Computed values

## a-In-Zn-O (cation ratio In:Zn = 1:2), O atom (bonded to 3 Zn; 3.24 Å from the defect) at interstitial H (charge -1; as H on metal; nearest metals Zn at 1.6 Å, Zn at 1.7 Å, Zn at 3.2 Å, Zn at 3.2 Å and Zn at 3.2 Å)
r²SCAN results
remark: such values missed their lab check; a learned potential made the glass; usually not the lowest form at this charge
¹⁷O QCC (C_Q): 4.50 MHz
electric field gradient asymmetry parameter: 0.42

## amorphous Ga-Zn oxide (Ga:Zn = 5:1), O atom (bonded to 3 Ga at 1.84 to 1.93 Å) (the higher in coupling of 2 such), defect-free, quenched sample 3
HSE06 on r²SCAN geometries results
remark: such values missed their lab check; a learned potential made the glass
¹⁷O QCC (C_Q): 6.19 MHz

## amorphous oxide with a metal composition of In:Ga:Zn = 2:1:3, O atom (bonded to 1 In, 1 Ga and 1 Zn; 2.83 Å from the defect) at an O vacancy holding two H (charge +2; as one H on metal and a hydroxyl; the missing O was bonded to 2 In and 2 Zn; nearest metals In at 2.1 Å, In at 2.2 Å, Zn at 2.6 Å, Zn at 3.1 Å and Zn at 3.2 Å)
HSE06 on r²SCAN geometries results
remark: such values missed their lab check; a learned potential made the glass
¹⁷O QCC (C_Q): 5.27 MHz

## a-In-Zn-O (cation ratio In:Zn = 1:3), O atom (bonded to 3 Zn; 2.94 Å from the defect) at interstitial H (charge +1; as a hydroxyl; nearest metals Zn at 2.3 Å, Zn at 2.4 Å, In at 2.7 Å, Zn at 2.9 Å and Zn at 3.2 Å)
LAK on r²SCAN geometries results
remark: such values missed their lab check; a learned potential made the glass; includes a lasting rearrangement of the glass
¹⁷O QCC (C_Q): -3.80 MHz

## amorphous oxide with a metal composition of In:Ga:Zn = 3:1:1, O atom (bonded to 1 In, 1 Ga and 1 Zn; 2.81 Å from the defect) at an O vacancy (charge 0; the missing O was bonded to 2 In and 2 Zn; nearest metals Zn at 1.5 Å, In at 1.9 Å, In at 2.3 Å, Zn at 2.3 Å and Zn at 3.5 Å)
r²SCAN results
remark: such values missed their lab check; a learned potential made the glass; it may ionize in a larger cell; the sign means little, as η is near 1
¹⁷O QCC (C_Q): -2.87 MHz
electric field gradient asymmetry parameter: 0.99

## amorphous oxide with a metal composition of In:Ga:Zn = 2:1:1, O atom (bonded to 4 In at 2.14 to 2.58 Å), melt-quench model no. 8, without defects
HSE06 on r²SCAN geometries results
remark: such values missed their lab check; a learned potential made the glass
¹⁷O QCC (C_Q): 2.24 MHz

## a-In-Ga-O (cation ratio In:Ga = 1:5), O atom (bonded to 2 In and 1 Ga; 2.96 Å from the defect) at an O vacancy (charge +2; the missing O was bonded to 3 Ga; nearest metals Ga at 2.1 Å, Ga at 2.5 Å, Ga at 2.8 Å, Ga at 3.1 Å and Ga at 3.2 Å)
LAK on r²SCAN geometries results
remark: such values missed their lab check; a learned potential made the glass; the sign means little, as η is near 1
¹⁷O QCC (C_Q): -4.32 MHz

## a-Ga-Zn-O (cation ratio Ga:Zn = 2:1), O atom (bonded to 2 Ga and 2 Zn; 3.24 Å from the defect) at interstitial H (charge -1; as a hydroxyl; nearest metals Ga at 2.4 Å, Zn at 2.5 Å, Zn at 2.7 Å, Ga at 3.2 Å and Ga at 3.2 Å)
HSE06 on r²SCAN geometries results
remark: such values missed their lab check; a learned potential made the glass; metals trap two of the electrons
¹⁷O QCC (C_Q): 2.13 MHz

## amorphous In-Ga oxide (In:Ga = 1:2), O atom (bonded to 1 In and 2 Ga at 1.82 to 2.30 Å), defect-free, quenched sample 3
r²SCAN results
remark: such values missed their lab check; a learned potential made the glass
¹⁷O QCC (C_Q): 2.51 MHz
electric field gradient asymmetry parameter: 0.77

## amorphous In-Zn oxide (In:Zn = 1:5), O atom (bonded to 4 Zn at 2.01 to 2.11 Å), defect-free, quenched sample 6
r²SCAN results
remark: such values missed their lab check; a learned potential made the glass
¹⁷O QCC (C_Q): 2.75 MHz
electric field gradient asymmetry parameter: 0.72

## a-Ga-Zn-O (cation ratio Ga:Zn = 1:5), O atom (bonded to 1 Ga and 3 Zn; 3.20 Å from the defect) at an O vacancy (charge +2; the missing O was bonded to 4 Zn; nearest metals Zn at 2.1 Å, Zn at 2.4 Å, Zn at 2.5 Å, Zn at 2.5 Å and Zn at 3.0 Å)
r²SCAN results
remark: such values missed their lab check; a learned potential made the glass
¹⁷O QCC (C_Q): 3.32 MHz
electric field gradient asymmetry parameter: 0.60

## amorphous oxide with a metal composition of In:Ga:Zn = 2:3:1, O atom (bonded to 2 In and 1 Ga; 3.02 Å from the defect) at an O vacancy holding one H (charge -1; as H on metal; the missing O was bonded to 1 In, 1 Ga and 1 Zn; nearest metals In at 1.8 Å, Zn at 2.1 Å, Ga at 2.3 Å, In at 3.2 Å and In at 3.3 Å)
r²SCAN results
remark: such values missed their lab check; a learned potential made the glass; it may ionize in a larger cell; metals trap two of the electrons, and in HSE06 such forms are almost never as stable as charge +1; includes a lasting rearrangement of the glass
¹⁷O QCC (C_Q): 3.50 MHz
electric field gradient asymmetry parameter: 0.56

## amorphous oxide with a metal composition of In:Ga:Zn = 1:1:2, O atom (bonded to 1 In, 2 Ga and 1 Zn; to 2 Ga and 1 Zn without the defect; 3.61 Å from the defect) at an O vacancy (charge +2; the missing O was bonded to 1 In and 2 Ga; nearest metals Ga at 1.8 Å, In at 2.4 Å, Ga at 2.7 Å, Ga at 3.2 Å and In at 3.6 Å)
HSE06 on r²SCAN geometries results
remark: such values missed their lab check; a learned potential made the glass
¹⁷O QCC (C_Q): 2.90 MHz

## amorphous oxide with a metal composition of In:Ga:Zn = 1:4:1, O atom (bonded to 1 In, 1 Ga and 1 Zn at 1.82 to 2.12 Å), melt-quench model no. 5, without defects
HSE06 on r²SCAN geometries results
remark: such values missed their lab check; a learned potential made the glass
¹⁷O QCC (C_Q): 5.45 MHz

## a-In-Ga-O (cation ratio In:Ga = 3:1), O atom (bonded to 4 In at 2.10 to 2.33 Å), melt-quench model no. 6, without defects
r²SCAN results
remark: such values missed their lab check; a learned potential made the glass
¹⁷O QCC (C_Q): 1.55 MHz
electric field gradient asymmetry parameter: 0.26

## amorphous oxide with a metal composition of In:Ga:Zn = 3:2:1, O atom (bonded to 2 In and 1 Ga; 2.87 Å from the defect) at an O vacancy holding one H (charge -1; as H on metal; the missing O was bonded to 1 In and 2 Ga; nearest metals Ga at 1.8 Å, In at 2.4 Å, Ga at 2.8 Å, In at 3.4 Å and Ga at 3.5 Å)
r²SCAN results
remark: such values missed their lab check; a learned potential made the glass; it may ionize in a larger cell; metals trap two of the electrons, and in HSE06 such forms are almost never as stable as charge +1
¹⁷O QCC (C_Q): 5.65 MHz
electric field gradient asymmetry parameter: 0.50

## amorphous In-Ga-Zn oxide (In:Ga:Zn = 5:1:6), O atom (bonded to 1 In, 1 Ga and 1 Zn; 2.81 Å from the defect) at an O vacancy holding two H (charge 0; as two H on metals; the missing O was bonded to 4 Zn; nearest metals Zn at 1.9 Å, Zn at 1.9 Å, Zn at 1.9 Å, Zn at 2.2 Å and Ga at 3.5 Å)
r²SCAN results
remark: such values missed their lab check; a learned potential made the glass
¹⁷O QCC (C_Q): 5.02 MHz
electric field gradient asymmetry parameter: 0.22

## a-Ga-Zn-O (cation ratio Ga:Zn = 1:2), O atom (bonded to 1 Ga and 2 Zn at 1.81 to 1.93 Å) (the higher in coupling of 2 such), melt-quench model no. 7, without defects
HSE06 on r²SCAN geometries results
remark: such values missed their lab check; a learned potential made the glass
¹⁷O QCC (C_Q): 5.11 MHz

## a-In-Zn-O (cation ratio In:Zn = 5:1), O atom (bonded to 2 In and 2 Zn at 1.97 to 2.21 Å), melt-quench model no. 5, without defects
r²SCAN results
remark: such values missed their lab check; a learned potential made the glass
¹⁷O QCC (C_Q): 1.76 MHz
electric field gradient asymmetry parameter: 0.69

## a-In-Ga-O (cation ratio In:Ga = 1:1), O atom (neighbours Ga at 1.81 Å (which has 4 O), Ga at 1.92 Å (5 O), In at 2.22 Å (5 O); 3.31 Å from the defect) at an O vacancy holding one H (charge -1; as H on metal; the missing O was bonded to 3 In and 1 Ga; nearest metals Ga at 1.5 Å, In at 2.4 Å, In at 2.4 Å, In at 2.5 Å and Ga at 3.6 Å)
HSE06 on r²SCAN geometries results
remark: such values missed their lab check; a learned potential made the glass; it may ionize in a larger cell; metals trap two of the electrons, and in HSE06 such forms are almost never as stable as charge +1; the sign means little, as η is near 1
¹⁷O QCC (C_Q): -5.59 MHz
electric field gradient asymmetry parameter: 0.98

## amorphous oxide with a metal composition of In:Ga:Zn = 1:3:6, O atom (bonded to 1 Ga and 3 Zn; 2.96 Å from the defect) at interstitial H (charge -1; as H on metal; nearest metals Zn at 1.6 Å, In at 2.2 Å, Zn at 2.6 Å, Ga at 2.7 Å and Ga at 3.1 Å)
r²SCAN results
remark: such values missed their lab check; a learned potential made the glass; usually not the lowest form at this charge; includes a lasting rearrangement of the glass
¹⁷O QCC (C_Q): 3.04 MHz
electric field gradient asymmetry parameter: 0.78

## amorphous oxide with a metal composition of In:Ga:Zn = 4:1:1, O atom (bonded to 4 In; 3.70 Å from the defect) at an O vacancy (charge +2; the missing O was bonded to 3 In; nearest metals In at 2.3 Å, In at 2.5 Å, In at 2.8 Å, In at 3.0 Å and In at 3.1 Å)
LAK on r²SCAN geometries results
remark: such values missed their lab check; a learned potential made the glass
¹⁷O QCC (C_Q): -2.09 MHz

## amorphous oxide with a metal composition of In:Ga:Zn = 3:1:2, O atom (bonded to 3 In; 3.27 Å from the defect) at an O vacancy with one H 3.3 Å away (charge -1; as H on metal; the missing O was bonded to 3 In and 1 Zn; the metals nearest to the vacant site are In at 1.7 Å, In at 2.1 Å, In at 2.5 Å, In at 2.7 Å and Zn at 3.7 Å)
r²SCAN results
remark: such values missed their lab check; a learned potential made the glass; it may ionize in a larger cell; metals trap two of the electrons, and in HSE06 such forms are almost never as stable as charge +1
¹⁷O QCC (C_Q): 4.26 MHz
electric field gradient asymmetry parameter: 0.72

## a-In-Zn-O (cation ratio In:Zn = 1:1), O atom (bonded to 3 In; 1.61 Å from the defect) at an O vacancy (charge +2; the missing O was bonded to 4 In; nearest metals In at 2.2 Å, In at 2.3 Å, In at 2.4 Å, In at 2.8 Å and Zn at 3.2 Å)
HSE06 on r²SCAN geometries results
remark: such values missed their lab check; a learned potential made the glass
¹⁷O QCC (C_Q): 3.62 MHz